Calculated properties

Calculations on SiHCl2* dissociation to SiHCl* + Cl* on Ni-terminated δ-Ni2Si(100) (cell axes ordered b < a < c) with r²SCAN+rVV10//rev-vdW-DF2 (remark: the same calculation in rev-vdW-DF2 missed its lab check) yield a forward activation barrier from the adsorbed reactant of 0.26 eV.

With rev-vdW-DF2, we obtain for *NH2NH → *NHNH + *H over Ru(0001) (remark: this method missed its lab check) a forward activation barrier from the adsorbed reactant of 1.23 eV.

With r²SCAN+rVV10//rev-vdW-DF2, we obtain for the reaction SiHBr* → SiH* + Br* on Si/Ti-terminated C54-TiSi2(131) (axes a < b < c) (remark: the same calculation in rev-vdW-DF2 missed its lab check) a forward activation barrier from the adsorbed reactant of 0.06 eV.

With RPBE//rev-vdW-DF2, we obtain for the reaction Cu(dmap)* → Cu(CH3N(CH3)CH2C(CH3)O)* + H* on Al-terminated θ-CuAl2(001) (dmap: 1-dimethylamino-2-propoxide) (remark: the barrier may be too low, as DFT didn't follow the whole path) a forward activation barrier from the adsorbed reactant of 1.53 eV.

With RPBE//rev-vdW-DF2, we obtain for the dissociation step *CCN → *CN + *C on the (110) facet of IrAl terminated by both Al and Ir (remark: the surface itself rearranges) a forward activation barrier from the adsorbed reactant of 1.48 eV.

Calculations on CH3CH2CH2(ads) → CH3CHCH2(ads) + H(ads) on Si-terminated TaSi2(10-12) with RPBE//rev-vdW-DF2 yield a forward activation barrier from the adsorbed reactant of 1.19 eV.

With rev-vdW-DF2, we obtain for Al(C2H5)F2(ads) → Al(C2H5)F(ads) + F(ads) on Al-terminated Al3Ta(110) (remark: this method missed its lab check; the top lies below the separated reactants or products) a forward activation barrier from the adsorbed reactant of 0.66 eV and a saddle-point energy with respect to the gaseous reactant of -1.50 eV.

Calculations on the reaction Ta(NH)Cl3* → TaNCl3* + H* on N-terminated ε-TaN(10-11) with RPBE//rev-vdW-DF2 yield a forward activation barrier from the adsorbed reactant of 1.12 eV.

With rev-vdW-DF2, we obtain for SiIN(C(CH3)(NCH3))(CH3)_ad → SiN(C(CH3)(NCH3))(CH3)_ad + I_ad at the silicon-terminated (011) surface of MnP-structured RhSi (b < a < c) (remark: this method missed its lab check) a forward activation barrier from the adsorbed reactant of 0.28 eV.

Calculations on *(CH3)3CNH → *(CH3)3CN + *H over Mo(111) with rev-vdW-DF2 (remark: this method missed its lab check) yield a forward activation barrier from the adsorbed reactant of 0.95 eV.

Calculations on the reaction Ir(hfac)* → Ir(CF3C(O)CC(CF3)O)* + H* on Ir(111) (hfac: hexafluoroacetylacetonate) with RPBE//rev-vdW-DF2 yield a forward activation barrier from the adsorbed reactant of 2.58 eV.

With r²SCAN+rVV10//rev-vdW-DF2, we obtain for the reaction C2H2* → CHC* + H* on Ni/Si-terminated NiSi(010) (axes b < a < c) (remark: the same calculation in rev-vdW-DF2 missed its lab check) a forward activation barrier from the adsorbed reactant of 1.56 eV and a saddle-point energy with respect to the gaseous reactant of -1.56 eV.

Calculations on bond scission in MoO(NH)* to give MoO* and NH* on a β-Mo2N(001) slab terminated by Mo and N atoms with r²SCAN+rVV10//rev-vdW-DF2 (remark: the same calculation in rev-vdW-DF2 missed its lab check) yield a forward activation barrier from the adsorbed reactant of 1.83 eV.

With RPBE//rev-vdW-DF2, we obtain for the reaction RhF* → Rh* + F* on Rh(111) precovered with 4.0 I per nm² (1.01 nm² cell) (remark: the saddle has no imaginary mode on a rigid slab) a forward activation barrier from the adsorbed reactant of 0.54 eV, an activation energy of the reverse reaction from the separately adsorbed products of 0.25 eV and a coverage-induced shift of the transition-state energy from its clean-surface value, both relative to the gas phase of -0.10 eV.

With RPBE//rev-vdW-DF2, we obtain for the reaction Al(C2H5)3* → Al(C2H5)2* + C2H5* on Al-terminated RuAl(100) precovered with 1.9 tmm per nm² (1.07 nm² cell, tmm: trimethylenemethane) (remark: the barrier may be too high, as the path starts above the reactants' lowest state; the reactant is unbound in this method, so this means little) a forward activation barrier from the adsorbed reactant of 1.01 eV.

With r²SCAN+rVV10//rev-vdW-DF2, we obtain for *CH2C(O)CHC(CH2)O → *CH2C(O)CHC(CH)O + *H over Co(0001) (remark: the same calculation in rev-vdW-DF2 missed its lab check) a forward activation barrier from the adsorbed reactant of 0.98 eV.